anatase TiO2, Co substitutional on Ti by r2SCAN meta-GGA -> unpaired electrons (charge +4) 3, unpaired electrons (charge +1) 2, unpaired electrons (charge 0) 1, unpaired electrons (charge -2) 3, local moment on the Co atom (charge +4, in its PAW sphere) 1.46 μB, local moment on the Co atom (charge +1, in its PAW sphere) 1.30 μB
w-AlN, defect pair of a native N interstitial and a Ge substitutional on Al, charge -1, spin 1/2, about Cs symmetry, nucleus: Ge with 4 N at 1.79 to 2.03 Å, part of the defect and with the most spin by HSE06 hybrid DFT (remark: this charge is never the stable one) -> quadrupole coupling eQVzz/h of ⁷³Ge 78.7 MHz, field-gradient asymmetry η 0.15, net spin on the atom (in its Voronoi cell) 0.317 electrons, net s spin on the atom (in its PAW sphere) 0.110 electrons, net p spin on the atom (in its PAW sphere) 0.090 electrons, net d spin on the atom (in its PAW sphere) 0.019 electrons
polar o-phase (Pca21) ZrO2 (101) film with 8 layers of metal ions and vacuum on both sides, 1 × (2 F in place of one O) on each side of the 37 Å² cell, polar c-axis, sides named by the as-cut polarization direction by LDA on r²SCAN+rVV10 geometries (remark: not checked against measurements; the film left that phase as it relaxed, and what it became depends on the search; the bare film is only metastable) -> energy change from the bare film (per O replaced by 2 F, taking up HF and giving off H2O, negative if favorable) -3.699 eV
SiO2 on the {0001} faces of 4H-SiC (structural model 4), C atom (bonded to 1 C at 1.52 Å and 3 Si at 1.95 Å; 1.5 Å from the defect's centre; 1.3 Å into the 4H-SiC from the interface at the Si face (0001) of 4H-SiC) at a regular C-C bond with added NH (charge +1; spin moment 1 μB; 0.1 Å into the 4H-SiC from the interface at the Si face (0001) of 4H-SiC) in a stack by HSE06 ΔSCF (remark: atoms' shifts narrowly missed their lab check; one small model of the interface; the mean of any spin-split line; a bond of the stack has broken; the named bond stays whole, and another breaks) -> core-level C 1s binding-energy shift (relative to the same atom without the defect) 1.00 eV
hexagonal La2O3, defect pair of a Sr substitutional on La and a Hf substitutional on La, charge +1, spin 1/2, about C1 symmetry, nucleus: La with 8 O at 2.34 to 2.86 Å, 2.81 Å from the atom with the most spin by r²SCAN on HSE06 geometries (remark: a lower, rearranged state exists) -> net spin on the atom (in its Voronoi cell) -0.006 electrons
gas-phase protolysis MoHCp2I + HI → MoCp2I2 + H2 by ωB97X-D3(BJ) -> reaction entropy at 298 K and 1 bar -33.0 J/(mol K), zero-point contribution to the reaction enthalpy -6.0 kJ/mol
InGaZnO4 (amorphous, quench rate = 270 K/ps), Zn atom (bonded to 4 O; 3.52 Å from the defect) at an O vacancy with one H 4.6 Å away (charge +1; as H on metal; the missing O was bonded to 1 In and 3 Zn; the metals nearest to the vacant site are Zn at 1.9 Å, Zn at 2.3 Å, In at 2.6 Å, Zn at 2.9 Å and Ga at 3.2 Å) by HSE06 on r²SCAN geometries (remark: such values missed their lab check; a learned potential made the glass; includes a lasting rearrangement of the glass) -> quadrupole coupling C_Q of ⁶⁷Zn -9.4 MHz
wz-GaN alloyed with P at an anion fraction of 8.33%, relaxed lattice, Ga48P4N44 simulation cell, single ferroelectric domain by DFT (PBEsol) (remark: not checked against measurements) -> piezoelectric constant e33 0.69 C/m², piezoelectric constant e31 -0.35 C/m², piezoelectric constant e15 -0.24 C/m², piezoelectric constant e31,f of a clamped film -0.52 C/m²
gas-phase addition of N2H4 to MoOCl3 to form Mo(NH2NH)(OH)Cl3 by ωB97M-V//ωB97X-D3(BJ) (remark: not checked against measurements) -> reaction enthalpy at 298 K -47.3 kJ/mol, Gibbs energy of reaction at 100 °C and 1 bar 23.5 kJ/mol, Gibbs energy of reaction at 200 °C and 1 bar 42.1 kJ/mol, Gibbs energy of reaction at 300 °C and 1 bar 60.2 kJ/mol, Gibbs energy of reaction at 400 °C and 1 bar 78.1 kJ/mol
α-cristobalite SiO2(101) with 4.9 single silanols per nm², reaction Sn-O-H* + Sn(NMe2)4 → Sn-O-Sn(NMe2)3* + HNMe2 (next cycle's ligand exchange; following O-H* + SnCl4 → O-SnCl3* + HCl and then O-SnCl3* + H2O → O-SnCl2(OH)* + HCl and then O-SnCl2(OH)* + H2O → O-SnCl(OH)2* + HCl and then O-SnCl(OH)2* + H2O → O-Sn(OH)3* + HCl; the grafted Sn is bonded to one O and one OH of the surface), 1.63 nm² cell by r²SCAN+rVV10 (remark: the starting surface has a lower form) -> H-N distance at the transition state (a bond that the reaction forms) 1.42 Å, Sn-O distance at the transition state (a bond that the reaction forms) 2.40 Å, O-H distance at the transition state (a bond that the reaction breaks) 1.13 Å, Sn-N distance at the transition state (a bond that the reaction breaks) 2.15 Å, lower bound on the transition state's imaginary frequency 600 cm-1
the second transition state in the aqueous cleavage of the Si-N bond of Si(NH2)3-NH2 (a cluster model of silicon nitride) by H3PO4, no further explicit waters, etchant at 1 mol/L, associative path; at this point: Si-N breaks by B3LYP-D4/C-PCM -> Si-N distance (bond to the leaving group) 3.112 Å, magnitude of the imaginary frequency 105 cm-1
ZnO (P63mc) with As on 2.78% of the Zn sites (1.2×10²¹ cm⁻³), periodic array of neutral dopants, at the undoped r2SCAN lattice, site symmetry m, no spin-orbit coupling by HSE06 on r²SCAN geometries (remark: this method missed its lab check; another form is close in energy, and other methods may prefer it) -> optical effective mass along c (undoped host with as many electrons in rigid bands) 0.435 m_e, optical effective mass perpendicular to c (undoped host with as many electrons in rigid bands) 0.453 m_e
the reaction Ta((CH3)3CN)(N(CH3)2)N* + H* → Ta((CH3)3CN)N* + HN(CH3)2* on N-terminated ε-TaN(10-11) by r²SCAN+rVV10//rev-vdW-DF2 (remark: this method puts whole depositions too far uphill) -> reaction energy (each species adsorbed separately) 1.12 eV
amorphous indium gallium zinc oxide with an atomic ratio of In:Ga:Zn = 3:2:1, Ga atom (bonded to 5 O; to 4 O without the defect; 2.33 Å from the defect) at interstitial H (charge -1; as a hydroxyl; nearest metals Ga at 2.3 Å, Ga at 2.5 Å, In at 2.6 Å, In at 3.1 Å and In at 3.2 Å) by HSE06 on r²SCAN geometries (remark: such values missed their lab check; a learned potential made the glass; metals trap two of the electrons, and in HSE06 such forms are almost never as stable as charge +1; includes a lasting rearrangement of the glass) -> quadrupole coupling C_Q of ⁷¹Ga -11.4 MHz
S diffusion along the Σ13 (431)[-111] symmetric tilt grain boundary in fcc Cu by r2SCAN meta-GGA (remark: this method missed its lab check) -> migration barrier of the pair of substitutional S and a vacancy on Cu sites (along [-111]) 1.17 eV, migration barrier of the pair of substitutional S and a vacancy on Cu sites (along [2-57]) 1.17 eV
elementary step MoO2I2* → MoOI2* + O* on CO-covered Mo(321) with 7.2 preadsorbed CO per nm², in-plane cell area 1.11 nm² by harmonic transition-state theory on rev-vdW-DF2 (remark: this method missed its lab check on clean surfaces' barriers; the layer rearranges into a higher form than its reference, and a lower one may exist; it may split as it lands; the saddle has no imaginary mode on a rigid slab; the surface itself rearranges; may be too fast, as any rise to the separated fragments isn't counted) -> log10 of the forward rate constant in s⁻¹ (200 °C) 9.7, log10 of the forward rate constant in s⁻¹ (300 °C) 10.2, log10 of the forward rate constant in s⁻¹ (400 °C) 10.5
β-Si3N4 [P6_3/m], Ir substitutional on Si, charge 0, spin 1/2, about Cs symmetry, nucleus: Si with 4 N at 1.71 to 1.72 Å, 3.14 Å from the atom with the most spin by PBEsol on HSE06 geometries (remark: the isotropic part lacks core polarization) -> isotropic ²⁹Si hyperfine coupling a -13.5 MHz, axial ²⁹Si hyperfine coupling b (A∥ = a + 2b) -1.68 MHz
hydroxylated α-Al2O3(1-102) with terminal and bridging OH densities of 4.1 and 4.1 nm⁻² respectively, ordered monolayer of the silanetriol C12H28O3Si (O-H* + R-Si(OH)3 → O-Si(OH)2R* + H2O, R = dodecyl), molecules packed at 4.11 per nm², 1 to a cell by optB88-vdW on rev-vdW-DF2 geometries (remark: not checked against measurements; the silanes aren't cross-linked; protons moved, so the layer isn't quite the equation's product) -> reaction energy per molecule (from the uncoated surface and the gas, negative if favourable) -3.16 eV
transfer of one oxygen atom from HCOOH* to the surface, leaving CHOH*, on Rh(211) initially covered with 1.7 Cp rings/nm², in-plane cell area 1.78 nm² by harmonic transition-state theory on RPBE//rev-vdW-DF2 (remark: the barrier may be too high, as the path starts above the reactants' lowest state; the search may have missed a lower arrangement of the layer) -> log10 of the forward rate constant in s⁻¹ (200 °C) -3.1, log10 of the forward rate constant in s⁻¹ (300 °C) -0.5, log10 of the forward rate constant in s⁻¹ (400 °C) 1.4, log10 of the backward rate constant in s⁻¹ (300 °C, per site at unit coverages) -2.6
interstitial O near the interfaces of the Si(001)/SiO2/Hf0.5Zr0.5O2 stack, 0.7 Å into the amorphous SiO2 from interface 2, the first interface of SiO2 with Hf0.5Zr0.5O2, bonded to 1 Hf + 2 Zr at charge 0, bonded to 1 Hf + 2 Si at charge -2 by TASK (remark: one site in one model; one charge is only metastable; the defect moves or rebonds away from this site; its depth differs with its charge; the same calculation in HSE06 missed its lab check) -> transition level above valence band of Si (0/-2) -2.07 eV
SiHBr3 + AlH3 → SiH2Br2 + AlH2Br ligand-exchange transition state in the gas phase, along the singlet reaction coordinate by ωB97X-D3(BJ) -> magnitude of the imaginary frequency 193 cm-1, Si-Al distance (additional bond between the two reactants) 2.93 Å, Si-Al Mayer bond order (additional bond between the two reactants) 0.18, total Hirshfeld charge on the first reactant's atoms 0.01 e
gas-phase ion-pair formation e⁻ + Ti(NMe2)3(OSiH3) → Ti(NMe2)3⁺ + SiH3O⁻ + e⁻ by PBE0-D3(BJ)//ωB97X-D3(BJ) (remark: not checked against measurements) -> thermochemical threshold energy at 0 K 7.76 eV
hydroxylated monoclinic HfO2(-111) slab carrying 2.3 bridging and 2.3 terminal OH groups per square nanometer, band of the symmetric Ru-C stretch of CH bonded to two C and Ru (mixed with the bend of OH bonded to Hf and Ru; one mode per cell) at the reacting site after the step O-H* + Ru(EtCp)(dmpd) → O-Ru(EtCp)* + Hdmpd (dmpd = 2,4-dimethylpentadienyl), in-plane cell area of 1.3 nm² by rev-vdW-DF2 (remark: the product may have lower forms) -> mean length of the stretching bonds 2.137 Å
O interstitial near the amorphous Hf0.5Zr0.5O2/amorphous SiO2 interface, 5.8 Å from interface 2 in a-Hf0.5Zr0.5O2, bonded to 2 O for q = +2 and to 1 Hf + 2 Zr for q = -2 by r2SCAN meta-GGA (remark: one site in one model; the defect moves or rebonds away from this site; not converged with the cell's size; its depth differs with its charge; the same calculation in HSE06 missed its lab check) -> transition level above valence band of amorphous Hf0.5Zr0.5O2 (0/-2) 1.03 eV